Computed values

monoclinic Ni$_7$Fe$_{10}$O$_{24}$ (space group C2/m) by r2SCAN+U -> volume 10 Å³ per atom
rhombohedral YCoHfN$_3$ (space group R3m) by r2SCAN -> density 8.14 g/cm³, energy above competing phases 88 meV/atom, cohesive energy 6.24 eV/atom
monoclinic Ag$_2$ZnCoS$_3$ (space group C2) by r2SCAN+rVV10 -> density 5.25 g/cm³, energy above competing phases 165 meV/atom, cohesive energy 3.52 eV/atom
SrY2ZnO5 (space group Pna21) by r2SCAN -> net magnetic moment 0.0 μB per atom
tetragonal TiPd$_5$Se (space group P4/mmm) by r2SCAN -> bulk modulus 142 GPa
monoclinic YZrAsS$_5$ (space group P2$_1$) by r2SCAN+rVV10 -> formation energy -1.4 eV per atom
cubic BaMnIn$_3$ (space group Pm-3m) by r2SCAN -> bulk modulus 41 GPa
monoclinic InZrSbO$_6$ (space group P2$_1$) by r2SCAN+rVV10 -> density 6.40 g/cm³, energy above competing phases 27 meV/atom, cohesive energy 5.60 eV/atom
orthorhombic SrSc$_2$O$_2$ (space group Cmmm) by r2SCAN -> volume 20 Å³ per atom
monoclinic Cu$_3$Zn$_3$In (space group P2$_1$/m) by r2SCAN -> volume 14 Å³ per atom
tetragonal NbCoGe (space group P4/nmm) by PBEsol -> volume 14 Å³ per atom
tetragonal Ag$_2$Hg$_2$GeO$_5$ (space group P-4) by r2SCAN+rVV10 -> formation energy -0.7 eV per atom
rhombohedral Co$_4$Ga (space group R-3m) by r2SCAN -> bulk modulus 183 GPa
Sr4CaSi2 (space group Pmc21) by r2SCAN -> volume 35 Å³ per atom
cubic Ti$_4$ON$_3$ (space group Pm-3m) by r2SCAN -> volume 10 Å³ per atom
orthorhombic ZrRuP$_2$ (space group Pnma) by r2SCAN+rVV10 -> volume 16 Å³ per atom
rhombohedral Al$_2$ZrN$_3$ (space group R3m) by r2SCAN -> formation energy -1.7 eV per atom
Al2Mo4O9 (space group P-3) by derived from the RPA on the spins' coupling (on r2SCAN+U's orbitals) -> lead of the best antiparallel order over parallel spins by the RPA 680 meV per magnetic atom
monoclinic In$_2$Sn$_2$O$_5$ (space group P2$_1$/m) by r2SCAN+rVV10 -> net magnetic moment 0.0 μB per atom
tetragonal Ti$_6$CuGa (space group P4/mmm) by r2SCAN -> formation energy -0.1 eV per atom
C26H22O2N6S16 (space group P-1), (010) surface by r2SCAN+rVV10 -> surface energy 0.1 J/m²
Ga(CO3)F (space group P21/c) by r2SCAN+rVV10 -> density 3.56 g/cm³, energy above competing phases 4 meV/atom, cohesive energy 5.30 eV/atom
rhombohedral PbSn$_6$GeS$_8$ (space group R3) by r2SCAN+rVV10 -> formation energy -0.5 eV per atom
orthorhombic Mo$_3$PN$_4$ (space group Pnma) by r2SCAN+rVV10 -> net magnetic moment 0.0 μB per atom
B5AsN4 (space group P-3m1) by r2SCAN+rVV10 -> volume 10 Å³ per atom
tetragonal HfAl (space group P4/mmm) by r2SCAN -> volume 19 Å³ per atom
monoclinic BiInSe$_2$ (space group C2/m) by r2SCAN+rVV10 -> density 6.63 g/cm³, energy above competing phases 42 meV/atom, cohesive energy 3.13 eV/atom, states at Fermi level 0.02 per eV per atom
monoclinic nickel(II) metavanadate (space group P2$_1$/c) by r2SCAN+U -> density 4.56 g/cm³
orthorhombic CuSi$_2$N$_3$ (space group Imm2), (010) surface by r2SCAN -> ionization potential 5.2 eV
rhabdophane-type yttrium orthophosphate by r2SCAN -> density 3.58 g/cm³, energy above competing phases 50 meV/atom, cohesive energy 6.40 eV/atom [measured: YPO4 (xenotime (zircon type), I41/amd): density 4.307 g/cm³ (299 K, X-ray diffraction)]
Al2CO (space group Pna21), (121) surface by r2SCAN -> surface energy 2.0 J/m²
monoclinic MgTeO$_4$ (space group P2$_1$/c) by r2SCAN+rVV10 -> formation energy -1.8 eV per atom